Computed values

Within the study of adsorption in HSE06 (starting from r²SCAN's structures), the (010) surface plane of orthorhombic Ir2MoTi3 in Cmmm is found to have an E_ads(H) from HSE06 of -1.075 eV.
The (011) surface of Nb2C in Pnma was studied in the study of adsorption in HSE06 (starting from r²SCAN's structures), where its E_ads(H) from HSE06 equals -1.335 eV.
Within the study of adsorption in HSE06 (starting from r²SCAN's structures), the (001) surface plane of orthorhombic NiScB2 in Pnma is found to have an E_ads(H) from HSE06 of -0.59 eV, a CO adsorption energy (HSE06) of -2.175 eV and a HSE06 adsorption energy of H relative to that of CO of 1.58 eV.
Within the study of adsorption in HSE06 (starting from r²SCAN+rVV10's structures), the (010) surface plane of orthorhombic AlZnSbTe in Pmn2_1 (slab: large) is found to have an E_ads(H) from HSE06 of 1.51 eV.
The (101) surface plane of orthorhombic Ga3IrTb in Pnma was studied in the study of adsorption in HSE06 (starting from r²SCAN's structures), where its E_ads(H) from HSE06 equals -0.48 eV, its E_ads(S) from HSE06 equals -2.306 eV and its hydrogen adsorption energy minus sulfur adsorption energy with the HSE06 hybrid functional equals 1.83 eV.
Within the study of adsorption in HSE06 (starting from r²SCAN's structures), the (110) surface plane of monoclinic CoMgGe2O6 in C2/c is found to have an E_ads(H) from HSE06 of 0.94 eV.
Within the study of adsorption in HSE06 (starting from r²SCAN's structures), the (100) surface plane of tetragonal InCuSiS4 in I-4 (remark: at this coverage) is found to have an E_ads(H) from HSE06 of 0.69 eV.
Within the study of adsorption in HSE06 (starting from r²SCAN's structures), the (110) surface plane of tetragonal Ga2SiTe in I-42d is found to have an E_ads(H) from HSE06 of -0.27 eV.
Within the study of adsorption in HSE06 (starting from r²SCAN's structures), the (100) surface plane of cubic Th3YAs4 in Pm-3m is found to have an E_ads(H) from HSE06 of 0.11 eV, an E_ads(N) from HSE06 of -0.20 eV and a hydrogen adsorption energy minus nitrogen adsorption energy with the HSE06 hybrid functional of 0.313 eV.
Within the study of adsorption in HSE06 (starting from r²SCAN's structures), the (011) surface of LaGaTe2 in P21/m is found to have an E_ads(H) from HSE06 of 0.58 eV.
The (010) surface of TiTa2Mo in Immm was studied in the study of adsorption in HSE06 (starting from r²SCAN's structures), where its E_ads(H) from HSE06 equals -1.158 eV.
Within the study of adsorption in HSE06 (starting from r²SCAN's structures), the (10-1) surface plane of monoclinic ZnBa2O3 in C2/c (remark: at this coverage) is found to have an E_ads(H) from HSE06 of 0.37 eV.
Within the study of adsorption in HSE06 (starting from r²SCAN's structures), the (310) surface plane of tetragonal Ga2ZnZr2 in P4/mbm is found to have an E_ads(H) from HSE06 of -0.83 eV, an E_ads(N) from HSE06 of -2.35 eV and a hydrogen adsorption energy minus nitrogen adsorption energy with the HSE06 hybrid functional of 1.52 eV.
Within the study of adsorption in HSE06 (starting from r²SCAN's structures), the (11-20) surface plane of wurtzite zinc oxide (slab: large) (remark: at this coverage) is found to have an E_ads(H) from HSE06 of 0.566 eV.
The (111) surface plane of orthorhombic Ca2SnO4 (calcium orthostannate) in Pbam was studied in the study of adsorption in HSE06 (starting from r²SCAN's structures), where its E_ads(H) from HSE06 equals -0.09 eV.
The (102) surface of Al2GeS in I-42d (slab: large) was studied in the study of adsorption in HSE06 (starting from r²SCAN+rVV10's structures), where its E_ads(H) from HSE06 equals -0.39 eV.
The (10-12) surface plane of hexagonal Sc2NS in P6_3/mmc was studied in the study of adsorption in HSE06 (starting from r²SCAN's structures), where its E_ads(H) from HSE06 equals -1.59 eV, its E_ads(Cl) from HSE06 equals -3.93 eV and its hydrogen adsorption energy minus chlorine adsorption energy with the HSE06 hybrid functional equals 2.33 eV.
Within the study of adsorption in HSE06 (starting from r²SCAN's structures), the (001) surface plane of tetragonal AuSb2As in P4mm (remark: on one of two sides that nearly tie) is found to have an E_ads(H) from HSE06 of 0.48 eV.
Within the study of adsorption in HSE06 (starting from r²SCAN's structures), the (100) surface plane of antiperovskite InPr3N in Pm-3m is found to have an E_ads(H) from HSE06 of -0.82 eV, an E_ads(N) from HSE06 of -1.54 eV and a hydrogen adsorption energy minus nitrogen adsorption energy with the HSE06 hybrid functional of 0.72 eV.
The (110) surface plane of tetragonal SnLa4Te3 in I4/mmm was studied in the study of adsorption in HSE06 (starting from r²SCAN+rVV10's structures), where its E_ads(H) from HSE06 equals -0.90 eV.
The (100) surface of PbLa2Te4 in I-42d was studied in the study of adsorption in HSE06 (starting from r²SCAN's structures), where its E_ads(H) from HSE06 equals 1.11 eV.
Within the study of adsorption in HSE06 (starting from r²SCAN's structures), the (0001) surface plane of MAX-phase InZr2N is found to have an E_ads(H) from HSE06 of -1.604 eV.
Within the study of adsorption in HSE06 (starting from r²SCAN's structures), the (11-20) surface plane of 2H-zinc sulfide (slab: large) is found to have an E_ads(H) from HSE06 of 1.93 eV.
Within the study of adsorption in HSE06 (starting from r²SCAN's structures), the (121) surface of YMoO3 in Pnma is found to have an E_ads(H) from HSE06 of -1.21 eV.
The (001) surface plane of orthorhombic distrontium silicide was studied in the study of adsorption in HSE06 (starting from r²SCAN's structures) (remark: at this coverage), where its E_ads(H) from HSE06 equals -0.28 eV.
The (001) surface plane of orthorhombic Nb3B4 in Immm was studied in the study of adsorption in HSE06 (starting from r²SCAN's structures), where its E_ads(H) from HSE06 equals -1.03 eV.
Within the study of adsorption in HSE06 (starting from r²SCAN+rVV10's structures), the (100) surface plane of monoclinic InBiS2 in P2_1/m (remark: at this coverage) is found to have an E_ads(H) from HSE06 of 0.84 eV.
Within the study of adsorption in HSE06 (starting from r²SCAN+rVV10's structures), the (001) surface plane of orthorhombic InSbSe3 in Pnma (remark: at this coverage) is found to have an E_ads(H) from HSE06 of 1.13 eV.
The (101) surface plane of tetragonal BiNaRb2Se4 in I-42m (slab: large) was studied in the study of adsorption in HSE06 (starting from r²SCAN+rVV10's structures), where its E_ads(H) from HSE06 equals 0.15 eV.
The (001) surface of CuHg2InS4 in I-42m (slab: large) was studied in the study of adsorption in HSE06 (starting from r²SCAN's structures), where its E_ads(H) from HSE06 equals 1.09 eV.
The (011) surface plane of orthorhombic NaSCN (sodium thiocyanate) in Pnma was studied in the study of adsorption in HSE06 (starting from r²SCAN's structures), where its E_ads(H) from HSE06 equals 1.40 eV.
Within the study of adsorption in HSE06 (starting from r²SCAN+rVV10's structures), the (0001) surface plane of rhombohedral InBiTe2 in R-3m (remark: at this coverage) is found to have an E_ads(H) from HSE06 of 0.89 eV.